KIrF6 (space group R-3) by derived from the RPA on formation and cohesion (on r2SCAN's orbitals) -> ΔEf per F atom (RPA) -2.54 eV